DFT results

Q: What does r2SCAN give for KCm₂NbO₆ (C2/m)?
A: The total magnetization is 0.00 μB per formula unit.

Q: What does r2SCAN give for Li3CmS3 (R-3)?
A: The total magnetization is 0.00 μB per formula unit.